Calculated properties

Calculations on Cu4Ga2ScZr(11-20) surface (P-6m2, hexagonal) (6.2 Å film) with LDA yield an electronic DOS in a window of about ±0.2 eV centered on the Fermi energy of 0.713 states/eV per atom. With HSE06, we obtain for a (100) film of V6Mo (about 9 Å thick ({332} on the underlying cubic axes), with Nb for the outermost V) an electronic DOS in a window of about ±0.2 eV centered on the Fermi energy of 0.799 states/eV per atom. Calculations on C4MoTaZr2(11-20) surface (R3m, rhombohedral) (8.0 Å film) with PBEsol yield an electronic DOS in a window of about ±0.2 eV centered on the Fermi energy of 0.377 states/eV per atom. With LDA, we obtain for the (11-20) surface of Ru5Pt (P-6m2) (4.1 Å film) an electronic DOS in a window of about ±0.2 eV centered on the Fermi energy of 1.544 states/eV per atom. Calculations on NbTi(110) surface (P4/mmm, tetragonal) (7.2 Å film) with WC yield an electronic DOS in a window of about ±0.2 eV centered on the Fermi energy of 1.691 states/eV per atom. With PBEsol, we obtain for Al2PtSiSr(100) surface (I4mm, tetragonal) (10.5 Å film) (remark: doubtful) an electronic DOS in a window of about ±0.2 eV centered on the Fermi energy of 0.397 states/eV per atom. With HSE06, we obtain for Al3PtRu4Ti2(11-20) surface (R3m, rhombohedral) (8.5 Å film) an electronic DOS in a window of about ±0.2 eV centered on the Fermi energy of 0.384 states/eV per atom. With r²SCAN, we obtain for InPd3(311) surface (Pm-3m, cubic) (7.2 Å film) an electronic DOS in a window of about ±0.2 eV centered on the Fermi energy of 0.689 states/eV per atom.